Relaxed structures from a DFT study of Mg on Ga's site at the Ga core of the Lomer edge dislocation in GaP (F-43m)

They can include metastable forms and reference structures, such as a clean host or a free molecule. Learned potentials proposed many of the starting structures, and made any amorphous part.

The defect in the dipole's cell (Ga279MgP280, net moment 1 μB), relaxed in r2SCAN:
560
Lattice="19.1433 -19.3605 -1.9294 19.1434 19.3605 1.9258 0 0 15.4207" pbc="T T T"
Ga 19.172 -17.3 -0.001
P 17.366 -15.869 -0.002
P 21.186 -15.919 -0.002
Ga 19.654 -11.77 -0.001
Ga 23.488 -11.8 0.001
Ga 15.908 -11.672 -0.001
Ga 12.145 -11.509 -0.001
P 21.588 -10.385 -0.001
P 25.48 -10.442 0.004
P 10.206 -10.257 -0.001
P 14.076 -10.263 -0.001
P 17.817 -10.336 -0.001
Ga 8.29 -6.427 -0.002
Ga 12.125 -6.423 -0.001
Ga 15.876 -6.31 -0.002
Ga 19.593 -6.221 -0.002
Ga 23.446 -6.204 -0.002
Ga 27.377 -6.126 -0.002
Ga 31.323 -6.128 -0.003
P 10.205 -5.176 -0.002
P 6.467 -5.017 -0.002
P 13.953 -5.023 -0.003
P 17.659 -4.84 -0.003
P 21.466 -4.824 -0.002
P 25.353 -4.769 -0.002
P 33.348 -4.771 -0.003
P 29.351 -4.656 -0.002
Ga 8.9 -1.276 -0.003
Ga 11.589 -1.295 0.026
Ga 5.332 -0.784 0
Ga 15.099 -0.802 0.017
Ga 1.475 -0.712 0.001
Ga 18.936 -0.708 -0.003
Ga 22.826 -0.669 -0.002
Ga 35.874 -0.67 -0.003
Ga 26.779 -0.576 -0.002
Ga 31.921 -0.577 -0.003
P 18.789 -18.646 1.926
Ga 21.398 -14.551 1.926
Ga 17.584 -14.509 1.926
P 23.407 -13.201 1.925
P 19.543 -13.14 1.925
P 15.836 -12.997 1.926
Ga 10.206 -8.968 1.927
Ga 14.07 -8.972 1.926
Ga 17.824 -8.997 1.926
Ga 21.597 -8.996 1.926
Ga 25.478 -9.016 1.929
P 8.269 -7.711 1.928
P 12.141 -7.71 1.927
P 15.946 -7.626 1.925
P 19.689 -7.59 1.925
P 23.525 -7.606 1.927
P 27.417 -7.561 1.926
Ga 10.195 -3.94 1.946
Ga 6.566 -3.712 1.924
Ga 13.861 -3.724 1.927
Ga 17.474 -3.494 1.932
Ga 21.282 -3.449 1.925
Ga 25.221 -3.371 1.925
Ga 33.48 -3.374 1.925
Ga 29.35 -3.225 1.925
P 4.922 -2.116 1.929
P 15.511 -2.138 1.936
P 19.282 -2.062 1.924
P 23.142 -2.031 1.926
P 35.56 -2.032 1.925
P 27.151 -1.927 1.925
P 31.551 -1.928 1.925
Ga 12.591 1.787 1.939
Ga 7.889 1.851 1.937
Ga 3.893 2.019 1.93
Ga 16.526 2.013 1.922
Ga 20.385 2.059 1.924
Ga 24.172 2.118 1.926
Ga 34.528 2.118 1.924
Ga 27.7 2.573 1.925
Ga 31 2.573 1.925
P 10.205 2.992 1.923
P 5.997 3.33 1.926
P 14.425 3.328 1.92
P 18.373 3.441 1.925
P 22.191 3.491 1.926
P 25.757 3.769 1.925
P 32.944 3.769 1.925
P 29.35 4.119 1.925
Ga 8.253 7.437 1.936
Ga 12.142 7.403 1.916
Ga 16.069 7.561 1.928
Ga 19.901 7.59 1.926
Ga 23.646 7.687 1.926
Ga 27.41 7.851 1.925
P 10.205 8.883 1.927
P 14.063 8.9 1.926
P 17.969 8.979 1.93
P 21.739 9.026 1.926
P 25.478 9.096 1.926
Ga 19.967 13.141 1.926
Ga 23.687 13.055 1.925
Ga 16.109 13.15 1.926
P 18.091 14.535 1.926
P 21.904 14.526 1.925
P 11.935 -2.482 1.989
P 8.476 -2.441 1.965
Ga 14.263 4.708 3.848
Ga 19.171 -17.3 3.854
P 17.366 -15.868 3.853
P 21.185 -15.918 3.854
Ga 19.657 -11.772 3.853
Ga 23.494 -11.804 3.852
Ga 15.909 -11.673 3.853
Ga 12.145 -11.509 3.854
P 25.49 -10.452 3.853
P 21.593 -10.389 3.852
P 10.205 -10.257 3.854
P 14.077 -10.264 3.853
P 17.82 -10.338 3.852
Ga 8.282 -6.433 3.862
Ga 12.123 -6.428 3.859
Ga 15.875 -6.314 3.853
Ga 19.596 -6.225 3.855
Ga 23.446 -6.202 3.853
Ga 27.378 -6.125 3.853
Ga 31.323 -6.127 3.853
P 10.199 -5.192 3.876
P 6.465 -5.018 3.855
P 13.953 -5.031 3.857
P 17.662 -4.848 3.856
P 21.466 -4.823 3.853
P 25.354 -4.769 3.853
P 33.347 -4.771 3.853
P 29.351 -4.656 3.853
Ga 9.005 -1.167 3.886
Ga 11.425 -1.179 3.89
Ga 5.328 -0.78 3.861
Ga 15.102 -0.795 3.861
Ga 1.471 -0.711 3.857
Ga 18.945 -0.714 3.853
Ga 22.828 -0.669 3.853
Ga 35.872 -0.669 3.853
Ga 26.78 -0.576 3.853
Ga 31.921 -0.576 3.853
P 7.428 0.525 3.856
P 13.002 0.509 3.88
P 3.521 0.671 3.857
P 16.898 0.668 3.853
P 20.769 0.714 3.853
P 24.656 0.785 3.853
P 34.046 0.785 3.852
P 28.23 1.293 3.853
P 30.471 1.293 3.853
Ga 10.206 4.453 3.852
Ga 6.156 4.718 3.855
Ga 18.159 4.807 3.852
Ga 21.971 4.85 3.853
Ga 25.657 5.091 3.853
Ga 33.042 5.091 3.852
Ga 29.349 5.365 3.853
P 8.245 5.977 3.855
P 12.166 5.967 3.853
P 16.151 6.159 3.853
P 20.014 6.222 3.853
P 23.719 6.363 3.853
P 27.416 6.57 3.853
P 31.283 6.57 3.852
Ga 10.207 10.326 3.855
Ga 14.072 10.331 3.853
Ga 17.962 10.365 3.856
Ga 21.735 10.367 3.853
Ga 25.485 10.387 3.853
P 16.027 11.747 3.854
P 23.614 11.74 3.852
P 12.141 11.797 3.855
P 19.871 11.775 3.855
Ga 18.275 15.909 3.854
Ga 22.095 15.88 3.854
P 20.277 17.3 3.854
P 18.788 -18.646 5.781
Ga 17.584 -14.508 5.781
Ga 21.396 -14.55 5.781
P 23.404 -13.199 5.78
P 19.541 -13.138 5.781
P 15.836 -12.996 5.781
Ga 10.205 -8.969 5.783
Ga 14.07 -8.975 5.783
Ga 17.825 -8.999 5.78
Ga 21.599 -8.999 5.779
Ga 25.479 -9.016 5.777
P 8.263 -7.719 5.786
P 12.142 -7.714 5.785
P 15.946 -7.63 5.78
P 19.692 -7.595 5.78
P 23.526 -7.607 5.778
P 27.417 -7.562 5.78
Ga 10.203 -3.889 5.788
Ga 6.575 -3.71 5.786
Ga 13.846 -3.72 5.784
Ga 17.472 -3.489 5.781
Ga 21.284 -3.45 5.781
Ga 25.221 -3.371 5.78
Ga 33.479 -3.373 5.781
Ga 29.35 -3.225 5.781
P 8.454 -2.429 5.791
P 11.962 -2.445 5.793
P 4.92 -2.122 5.785
P 15.505 -2.136 5.781
P 19.286 -2.064 5.781
P 23.144 -2.032 5.781
P 35.558 -2.032 5.78
P 27.151 -1.927 5.781
P 31.55 -1.928 5.78
Ga 7.868 1.841 5.789
Ga 12.559 1.834 5.788
Ga 3.889 2.019 5.785
Ga 16.529 2.012 5.783
Ga 20.386 2.059 5.781
Ga 24.172 2.118 5.781
Ga 34.528 2.118 5.78
Ga 27.7 2.574 5.78
Ga 31 2.573 5.78
P 10.207 2.989 5.785
P 5.993 3.334 5.784
P 14.426 3.332 5.783
P 18.373 3.442 5.782
P 22.191 3.491 5.781
P 25.757 3.77 5.781
P 32.944 3.77 5.78
P 29.35 4.12 5.78
Ga 8.267 7.418 5.784
Ga 12.145 7.41 5.784
Ga 16.065 7.553 5.781
Ga 19.901 7.59 5.781
Ga 23.645 7.687 5.78
Ga 27.41 7.851 5.78
P 10.208 8.882 5.783
P 14.065 8.902 5.782
P 17.965 8.974 5.781
P 21.738 9.027 5.78
P 25.477 9.095 5.78
Ga 19.968 13.143 5.782
Ga 23.687 13.055 5.779
Ga 16.108 13.15 5.782
P 18.09 14.535 5.782
P 21.904 14.526 5.782
Ga 19.169 -17.3 7.709
P 17.364 -15.868 7.709
P 21.182 -15.918 7.708
Ga 19.654 -11.77 7.708
Ga 23.488 -11.8 7.706
Ga 15.909 -11.673 7.709
Ga 12.145 -11.509 7.71
P 21.588 -10.386 7.707
P 25.48 -10.442 7.703
P 10.205 -10.258 7.711
P 14.077 -10.265 7.71
P 17.817 -10.336 7.709
Ga 8.285 -6.424 7.708
Ga 12.121 -6.419 7.709
Ga 15.876 -6.315 7.707
Ga 19.598 -6.226 7.706
Ga 23.448 -6.205 7.707
Ga 27.378 -6.126 7.707
Ga 31.323 -6.128 7.708
P 10.199 -5.177 7.707
P 6.461 -5.02 7.713
P 13.958 -5.034 7.707
P 17.665 -4.85 7.704
P 21.468 -4.826 7.708
P 25.354 -4.769 7.708
P 33.347 -4.771 7.708
P 29.351 -4.656 7.708
Ga 9.005 -1.179 7.714
Ga 11.426 -1.191 7.713
Ga 5.33 -0.781 7.712
Ga 15.101 -0.796 7.706
Ga 1.471 -0.711 7.711
Ga 18.946 -0.714 7.71
Ga 22.829 -0.669 7.709
Ga 35.872 -0.669 7.708
Ga 26.78 -0.576 7.708
Ga 31.92 -0.576 7.708
P 7.43 0.522 7.715
P 13.001 0.505 7.689
P 3.521 0.67 7.711
P 16.9 0.667 7.71
P 20.771 0.713 7.709
P 24.656 0.785 7.709
P 34.046 0.785 7.707
P 28.23 1.293 7.708
P 30.471 1.293 7.708
Ga 10.205 4.448 7.722
Ga 6.153 4.72 7.712
Ga 14.267 4.712 7.716
Ga 18.161 4.809 7.711
Ga 21.972 4.851 7.709
Ga 25.657 5.091 7.708
Ga 33.042 5.092 7.708
Ga 29.35 5.366 7.708
P 8.245 5.976 7.711
P 12.167 5.966 7.713
P 16.153 6.162 7.709
P 20.016 6.223 7.709
P 23.72 6.364 7.708
P 27.416 6.571 7.708
P 31.283 6.571 7.708
Ga 10.207 10.326 7.71
Ga 14.072 10.331 7.711
Ga 17.962 10.365 7.707
Ga 21.734 10.367 7.708
Ga 25.48 10.383 7.71
P 16.027 11.747 7.709
P 23.612 11.74 7.708
P 12.141 11.797 7.709
P 19.87 11.775 7.708
Ga 18.273 15.909 7.71
Ga 22.094 15.883 7.71
P 20.274 17.299 7.709
P 18.786 -18.647 9.636
Ga 17.58 -14.508 9.637
Ga 21.388 -14.55 9.636
P 23.392 -13.194 9.634
P 19.536 -13.137 9.636
P 15.833 -12.996 9.637
Ga 10.206 -8.966 9.637
Ga 14.071 -8.971 9.636
Ga 17.823 -8.996 9.638
Ga 21.596 -8.997 9.636
Ga 25.478 -9.017 9.635
Ga 29.348 -9.035 9.636
P 8.268 -7.711 9.636
P 12.143 -7.71 9.635
P 15.945 -7.625 9.638
P 19.689 -7.591 9.636
P 23.525 -7.607 9.635
P 27.415 -7.561 9.635
Ga 10.198 -3.895 9.629
Ga 6.579 -3.704 9.638
Ga 13.85 -3.719 9.631
Ga 17.477 -3.493 9.628
Ga 21.285 -3.449 9.636
Ga 25.222 -3.371 9.635
Ga 33.479 -3.374 9.635
Ga 29.35 -3.225 9.635
P 11.958 -2.463 9.621
P 8.458 -2.423 9.64
P 4.919 -2.12 9.639
P 15.518 -2.146 9.622
P 19.288 -2.064 9.637
P 23.145 -2.032 9.636
P 35.558 -2.032 9.635
P 27.152 -1.928 9.636
P 31.55 -1.928 9.635
Ga 12.615 1.783 9.636
Ga 7.874 1.851 9.638
Ga 3.887 2.019 9.638
Ga 16.534 2.012 9.642
Ga 20.389 2.059 9.637
Ga 24.174 2.118 9.637
Ga 34.527 2.118 9.635
Ga 27.7 2.574 9.636
Ga 31 2.574 9.636
P 10.204 2.984 9.647
P 5.988 3.334 9.638
P 14.438 3.334 9.641
P 18.378 3.442 9.637
P 22.194 3.492 9.636
P 25.758 3.77 9.636
P 32.943 3.77 9.635
P 29.35 4.12 9.636
Ga 8.252 7.436 9.629
Ga 12.142 7.404 9.648
Ga 16.07 7.561 9.636
Ga 19.902 7.591 9.637
Ga 23.645 7.686 9.637
Ga 27.41 7.852 9.636
P 10.205 8.883 9.637
P 14.063 8.901 9.638
P 17.969 8.979 9.634
P 21.739 9.028 9.636
P 25.476 9.094 9.638
Ga 16.108 13.15 9.638
Ga 19.966 13.142 9.637
Ga 23.686 13.055 9.637
P 18.089 14.534 9.637
P 21.901 14.524 9.637
Ga 11.461 -1.164 11.514
Ga 9.032 -1.145 11.538
Ga 15.102 -0.794 11.529
P 13.066 0.479 11.527
Ga 19.161 -17.3 11.564
P 17.358 -15.868 11.564
P 21.165 -15.916 11.564
Ga 19.653 -11.77 11.564
Ga 23.487 -11.801 11.564
Ga 15.907 -11.671 11.565
Ga 12.145 -11.508 11.565
P 21.588 -10.385 11.564
P 25.48 -10.445 11.564
P 10.206 -10.257 11.565
P 14.076 -10.263 11.565
P 17.817 -10.336 11.565
Ga 8.289 -6.425 11.564
Ga 12.127 -6.422 11.561
Ga 15.874 -6.308 11.566
Ga 19.593 -6.221 11.564
Ga 23.446 -6.204 11.563
Ga 27.377 -6.126 11.563
Ga 31.322 -6.129 11.563
P 10.206 -5.181 11.553
P 6.467 -5.016 11.566
P 13.954 -5.022 11.565
P 17.66 -4.841 11.563
P 21.466 -4.824 11.564
P 25.353 -4.769 11.563
P 33.347 -4.771 11.563
P 29.351 -4.656 11.563
Ga 5.334 -0.773 11.559
Ga 1.47 -0.71 11.564
Ga 18.943 -0.707 11.563
Ga 22.83 -0.668 11.563
Ga 35.871 -0.67 11.562
Ga 26.78 -0.576 11.563
Ga 31.92 -0.577 11.563
P 7.425 0.53 11.568
P 3.517 0.67 11.565
P 16.905 0.667 11.568
P 20.775 0.712 11.564
P 24.658 0.784 11.564
P 34.045 0.785 11.562
P 28.23 1.293 11.563
P 30.471 1.293 11.563
Ga 10.14 4.478 11.562
Ga 6.135 4.725 11.562
Ga 14.285 4.704 11.591
Ga 18.161 4.809 11.568
Ga 21.973 4.851 11.565
Ga 25.657 5.091 11.564
Ga 33.04 5.091 11.563
Ga 29.349 5.366 11.563
P 8.212 6.006 11.551
P 12.157 5.953 11.57
P 16.158 6.171 11.556
P 20.017 6.223 11.564
P 23.72 6.363 11.564
P 27.416 6.57 11.564
P 31.282 6.571 11.563
Ga 14.072 10.33 11.566
Ga 17.961 10.363 11.565
Ga 21.735 10.367 11.565
Ga 25.484 10.388 11.564
P 16.027 11.747 11.565
P 23.613 11.74 11.566
P 12.14 11.796 11.565
P 19.87 11.774 11.565
Ga 18.273 15.909 11.564
Ga 22.095 15.883 11.563
P 20.274 17.298 11.564
P 8.484 -2.435 13.448
P 18.791 -18.647 13.492
Ga 17.58 -14.508 13.492
Ga 21.389 -14.55 13.492
P 23.393 -13.194 13.494
P 19.537 -13.137 13.492
P 15.833 -12.996 13.492
Ga 10.207 -8.968 13.492
Ga 14.07 -8.971 13.492
Ga 17.823 -8.996 13.492
Ga 21.596 -8.996 13.492
Ga 25.478 -9.017 13.492
Ga 29.348 -9.035 13.49
P 8.269 -7.712 13.492
P 12.142 -7.709 13.491
P 15.945 -7.625 13.492
P 19.688 -7.59 13.491
P 23.525 -7.607 13.492
P 27.415 -7.561 13.491
Ga 10.215 -3.918 13.481
Ga 6.573 -3.706 13.495
Ga 13.861 -3.71 13.494
Ga 17.463 -3.48 13.489
Ga 21.28 -3.448 13.491
Ga 25.22 -3.371 13.491
Ga 33.48 -3.374 13.49
Ga 29.35 -3.225 13.491
P 11.948 -2.444 13.454
P 4.926 -2.114 13.49
P 15.504 -2.117 13.486
P 19.282 -2.061 13.491
P 23.142 -2.031 13.491
P 35.56 -2.032 13.49
P 27.151 -1.928 13.491
P 31.551 -1.928 13.491
Ga 7.824 1.895 13.479
Mg 12.38 1.883 13.476
Ga 3.866 2.024 13.49
Ga 16.516 2.04 13.487
Ga 20.392 2.061 13.491
Ga 24.176 2.118 13.491
Ga 34.524 2.118 13.49
Ga 27.701 2.573 13.491
Ga 30.999 2.573 13.491
P 10.007 3.062 13.489
P 5.94 3.343 13.494
P 14.46 3.335 13.493
P 18.387 3.437 13.491
P 22.198 3.491 13.492
P 25.759 3.77 13.491
P 32.941 3.77 13.491
P 29.35 4.12 13.491
Ga 8.255 7.431 13.492
Ga 12.139 7.403 13.491
Ga 16.066 7.552 13.492
Ga 19.901 7.589 13.492
Ga 23.646 7.688 13.492
Ga 27.41 7.852 13.491
P 10.204 8.883 13.492
P 14.062 8.898 13.492
P 17.965 8.974 13.492
P 21.738 9.026 13.492
P 25.478 9.096 13.492
Ga 19.968 13.142 13.492
Ga 23.689 13.057 13.494
Ga 16.109 13.15 13.492
P 18.091 14.535 13.492
P 21.904 14.526 13.491
P 7.458 0.535 15.414
P 3.527 0.674 15.421
P 16.893 0.672 15.412
P 20.769 0.712 15.418
P 24.656 0.784 15.419
P 34.047 0.785 15.418
P 28.23 1.292 15.418
P 30.471 1.293 15.418
Ga 10.14 4.479 15.416
Ga 6.136 4.726 15.423
Ga 14.284 4.705 15.392
Ga 18.16 4.808 15.415
Ga 21.973 4.851 15.418
Ga 25.657 5.091 15.419
Ga 33.04 5.091 15.418
Ga 29.349 5.365 15.418
P 8.213 6.006 15.434
P 12.156 5.953 15.413
P 16.157 6.171 15.429
P 20.016 6.222 15.42
P 23.72 6.364 15.419
P 27.416 6.57 15.419
P 31.282 6.571 15.418
Ga 14.072 10.33 15.418
Ga 17.961 10.363 15.42
Ga 21.734 10.366 15.419
Ga 25.485 10.387 15.419
P 16.027 11.747 15.42
P 23.613 11.739 15.419
P 12.14 11.796 15.42
P 19.87 11.773 15.419
Ga 18.276 15.909 15.419
Ga 22.098 15.882 15.418
P 20.279 17.3 15.419
P 13.027 0.482 15.455
